Calculated properties

YRhAl [P-62m, #189] / r²SCAN / resistivity times mean free path along worst axis 27.7 ×10⁻¹⁶ Ω m²
La2Ni4AgP3 [P-4m2] / r²SCAN / resistivity times mean free path along worst axis 50.5 ×10⁻¹⁶ Ω m²
LiAcAgGe2 [I-4m2, #119] / r²SCAN / resistivity times mean free path along worst axis 23.1 ×10⁻¹⁶ Ω m²
IrPdZn5 [P4/mmm, #123] / r²SCAN / resistivity times mean free path along worst axis 12.7 ×10⁻¹⁶ Ω m²
La8Bi4SbTe3 [R-3m, #166] / r2SCAN+rVV10 / resistivity times mean free path along worst axis 27.0 ×10⁻¹⁶ Ω m²
ordered RhSn0.25Si0.75 [Pm, #6] / r²SCAN / resistivity times mean free path along worst axis 55.8 ×10⁻¹⁶ Ω m²
Ba2Zn6Si3 [P-62m] / r²SCAN / resistivity times mean free path along worst axis 69.0 ×10⁻¹⁶ Ω m²
Sc2Fe5SiB2 [Pbam] / r²SCAN / resistivity times mean free path along worst axis 43.4 ×10⁻¹⁶ Ω m²
Zr2PtAuAl2 [P-6m2] / r²SCAN / resistivity times mean free path along worst axis 22.6 ×10⁻¹⁶ Ω m² / spin polarisation of current -19 %
Mg5Pd2ZnIn2 [P4/mbm, #127] / r²SCAN / resistivity times mean free path along worst axis 23.8 ×10⁻¹⁶ Ω m²
Mn2Si [P-62m] / r²SCAN / resistivity times mean free path along worst axis 33.7 ×10⁻¹⁶ Ω m² / spin polarisation of current 29 %
Mg8Ag2In [C2/m, #12] / r²SCAN / resistivity times mean free path along worst axis 17.3 ×10⁻¹⁶ Ω m²
Ti3CS [Cmcm, #63] / r²SCAN / resistivity times mean free path along worst axis 29.1 ×10⁻¹⁶ Ω m²
CuMnSnSe4 [Imma, #74] / r²SCAN / resistivity times mean free path along worst axis 57.4 ×10⁻¹⁶ Ω m² / spin polarisation of current 76 %
ZrTaAg [P4/nmm, #129] / r²SCAN / resistivity times mean free path along worst axis 16.1 ×10⁻¹⁶ Ω m²
Ti4SnC3 [P63/mmc] / r²SCAN / resistivity times mean free path along worst axis 21.3 ×10⁻¹⁶ Ω m²
Ca3Ag8Zn3 [Immm] / r²SCAN / resistivity times mean free path along worst axis 16.8 ×10⁻¹⁶ Ω m²
Mg2Rh5BeB2 [P4/mbm, #127] / r²SCAN / resistivity times mean free path along worst axis 27.0 ×10⁻¹⁶ Ω m²
LaMg7Zn5 [Imm2] / r²SCAN / resistivity times mean free path along worst axis 27.6 ×10⁻¹⁶ Ω m²
Cu3Zn3Ga [Cmmm, #65] / r²SCAN / resistivity times mean free path along worst axis 9.98 ×10⁻¹⁶ Ω m²
hcp Zr / r²SCAN / resistivity times mean free path along worst axis 16.1 ×10⁻¹⁶ Ω m²
Y2Mn2GeSiC [Cm, #8] / r²SCAN / resistivity times mean free path along worst axis 112 ×10⁻¹⁶ Ω m² / spin polarisation of current -6 %
Sc4CBi2 [I4/mmm, #139] / r²SCAN / resistivity times mean free path along worst axis 36.0 ×10⁻¹⁶ Ω m² / spin polarisation of current 22 %
NbMnAs2 [Pnma] / r²SCAN / resistivity times mean free path along worst axis 155 ×10⁻¹⁶ Ω m²
BaRh2Zn5 [Immm, #71] / r²SCAN / resistivity times mean free path along worst axis 25.9 ×10⁻¹⁶ Ω m²
CmNi2Pt3 [P6/mmm, #191] / r²SCAN / resistivity times mean free path along worst axis 11.9 ×10⁻¹⁶ Ω m² / spin polarisation of current 8 %
Sc4Ni2Cu3 [P-3m1] / r²SCAN / resistivity times mean free path along worst axis 18.2 ×10⁻¹⁶ Ω m²
Ba8RhCuAu2 [P2/m, #10] / r²SCAN / resistivity times mean free path along worst axis 46.3 ×10⁻¹⁶ Ω m²
BaPtZn3 [Imma, #74] / r²SCAN / resistivity times mean free path along worst axis 35.1 ×10⁻¹⁶ Ω m²
CaCo4As2 [P4_2/mnm, #136] / r²SCAN / resistivity times mean free path along worst axis 21.3 ×10⁻¹⁶ Ω m² / spin polarisation of current 48 %
MnRhZn2 [I4/mmm, #139] / r²SCAN / resistivity times mean free path along worst axis 11.7 ×10⁻¹⁶ Ω m² / spin polarisation of current 27 %
Y3IrPt2In3 [P-62m, #189] / r²SCAN / resistivity times mean free path along worst axis 18.9 ×10⁻¹⁶ Ω m²